Calculated properties

(001) beta-CrPO4 surface, terminated by a half layer of Cr, with O beneath, from the bulk band edges
functional: HSE06
ionization potential (IP): 6.75 eV

Cu4NiSi2S7 (space group P1), (-111) surface, ending in S over Cu and S, from the bulk band edges
functional: HSE06
ionization potential (IP): 6.94 eV

(10-1) Ge(SO3)2 surface (space group P21/c), O-terminated, with O and O beneath, from the bulk band edges
functional: HSE06
ionization potential (IP): 9.23 eV

SrGeO3 (space group P21/c), (100) surface, ending in O over Sr, from the bulk band edges
functional: r²SCAN
ionization potential (IP): 5.23 eV

(111) fluorite-type BaCl2 surface, Cl-terminated, with Ba beneath, from the bulk band edges
functional: r²SCAN+rVV10
ionization potential (IP): 7.57 eV

(101) Zn2SnGeN4 surface (space group I-4), terminated by a half layer of Zn, with N and Zn beneath, from the bulk band edges
functional: HSE06
ionization potential (IP): 6.46 eV

(103) tetragonal SrBi2Ta2O9 surface, terminated by a half layer of SrO2, with TaO3 beneath, from the bulk band edges
functional: r²SCAN
ionization potential (IP): 5.76 eV

(100) melilite-type Dy2Be2GeO7 surface, O-terminated, with Dy beneath, from the bulk band edges
functional: HSE06
remark: 4f levels left out
ionization potential (IP): 7.27 eV

(01-12) jarosite-type KFe3(SeO4)2(OH)6 surface, O-terminated, with 3 O beneath, from the bulk band edges
functional: HSE06
ionization potential (IP): 8.52 eV

(010) Zn3Te2Se surface (space group Cc), Zn2TeSe-terminated, with Zn2TeSe beneath, from the bulk band edges
functional: HSE06
ionization potential (IP): 5.78 eV

(010) Ba2Ge2Te5 surface (space group Pna21), Te-terminated, with GeTe, Te and Te beneath, from the bulk band edges
functional: HSE06
ionization potential (IP): 5.59 eV

BaHf2O5 (space group C2/m), (010) surface, ending in BaHf2O5 over BaHf2O5, from the bulk band edges
functional: r²SCAN
ionization potential (IP): 5.15 eV

GdY15O24 (space group C2), (001) surface, ending in YO3 over 2 Y, from the bulk band edges
functional: HSE06
ionization potential (IP): 5.78 eV

(001) CuP2 surface (space group P21/c), CuP-terminated, with P beneath, from the bulk band edges
functional: r²SCAN
ionization potential (IP): 5.09 eV

(01-12) delafossite AgInO2 surface (space group R-3m), O-terminated, with AgIn beneath, from the bulk band edges
functional: r²SCAN
ionization potential (IP): 5.63 eV

(001) Er(OH)2Cl surface (space group P21/m), Cl-terminated, with H beneath, from the bulk band edges
functional: HSE06
remark: 4f levels left out
ionization potential (IP): 8.31 eV

(01-1) Mn3Nb(PO4)4 surface (space group P1), terminated by a half layer of O, with Mn beneath, from the bulk band edges
functional: r²SCAN+U
ionization potential (IP): 4.88 eV

(0001) Mg3Nb6O11 surface (space group P-3m1), Mg-terminated, with 3 O beneath, from the bulk band edges
functional: HSE06
ionization potential (IP): 4.14 eV

(10-2) YScTe3 surface (space group P21/m), Te-terminated, with Te and Sc beneath, from the bulk band edges
functional: r²SCAN+rVV10
ionization potential (IP): 5.44 eV

Ni3Mo2O8(TeO3) (space group C2/m), (11-1) surface plane, O-terminated, with NiO, O and NiO2 beneath, from the bulk band edges
functional: HSE06
ionization potential (IP): 7.57 eV

(110) Cs2SiAs2 surface (space group Ibam), Cs-terminated, with As beneath, from the bulk band edges
functional: r²SCAN+rVV10
remark: The ionisation energy lies outside the usual range, so it may be wrong
ionization potential (IP): 1.58 eV

NiScON (space group P4/mmm), (001) surface, ending in ScN over NiO, from the bulk band edges
functional: r²SCAN
ionization potential (IP): 3.53 eV

InMoO4 (space group P-3m1), (10-12) surface, ending in O over O, from the bulk band edges
functional: r²SCAN+U
ionization potential (IP): 7.01 eV

(100) Mn3SiO4F2 surface (space group Pnma), terminated by 2 F, with MnO beneath, from the bulk band edges
functional: HSE06
ionization potential (IP): 6.64 eV

(10-13) InGeS3 surface (space group P-31m), S-terminated, with S, Ge (out of GeS), S (out of GeS), In, S and S beneath, from the bulk band edges
functional: r²SCAN+rVV10
ionization potential (IP): 6.31 eV

(10-14) RbTmS2 surface (space group R-3m), S-terminated, with RbTm beneath, from the bulk band edges
functional: r²SCAN+rVV10
remark: 4f levels left out
ionization potential (IP): 4.85 eV

(101) tetragonal Rb2TeI6 surface (space group P4/mnc), I-terminated, with RbI beneath, from the bulk band edges
functional: r²SCAN+rVV10
ionization potential (IP): 5.87 eV

(010) InGa2Cl7 surface (space group Pna21), Cl-terminated, with a half layer of Cl and Cl beneath, from the bulk band edges
functional: HSE06
ionization potential (IP): 7.36 eV

(011) Ga(SO4)F surface (space group P-1), O-terminated, with S beneath, from the bulk band edges
functional: r²SCAN
ionization potential (IP): 10.40 eV

(001) Ba2CaWN4 surface (space group Fddd), Ba-terminated, with Ca beneath, from the bulk band edges
functional: r²SCAN
ionization potential (IP): 2.78 eV

(100) kroehnkite Na2Cu(SO4)2·2H2O surface, terminated by a half layer of CuO2, with H beneath, from the bulk band edges
functional: HSE06
ionization potential (IP): 8.08 eV

(10-11) LaAu3F12 surface (space group R-3c), F-terminated, with F and F beneath, from the bulk band edges
functional: HSE06
ionization potential (IP): 10.45 eV